At the RPA@PBEsol//r2SCAN+rVV10 level, the reaction HF(g) → HF(surface, split or whole) on HF/Si(100) at a coverage of 5.1 HF per nm², starting from the clean p(2×2) buckled-dimer surface (A = 1.18 nm² per surface cell) (remark: r2SCAN+rVV10 missed its lab check on metals; a rebuilt layer, which a real surface needn't reach) shows a coverage-averaged reaction energy, 0 → this coverage of -2.51 eV.

According to rev-vdW-DF2//r2SCAN+rVV10, the reaction OH(surface) + HBr(g) → Br(surface) + H2O(g) on hydroxylated monoclinic HfO2(001), with 7.6 bridging OH per nm², after replacing 3.8 OH per nm² by Br (A = 1.05 nm² per surface cell) (remark: not checked against measurements) has a coverage-averaged reaction energy, 0 → this coverage of -0.01 eV and an average reaction energy from 1.9 per nm² to this coverage of -0.01 eV.

According to rev-vdW-DF2//r2SCAN+rVV10, the reaction HBr(g) → Br(surface) + 1/2 H2(g) on initially bare Al(111), after adsorbing 3.6 Br per nm² (0.83 nm² cell) (remark: r2SCAN+rVV10 missed its lab check) has a coverage-averaged reaction energy, 0 → this coverage of -1.31 eV.

According to rev-vdW-DF2//r2SCAN+rVV10, the reaction Br(g) → Br(surface) on Cu(111) + 18.2 Br/nm² (adsorbed on the bare surface) (A = 0.66 nm² per surface cell) (remark: r2SCAN+rVV10 missed its lab check; a rebuilt layer, which a real surface needn't reach) has a coverage-averaged reaction energy, 0 → this coverage of -2.19 eV.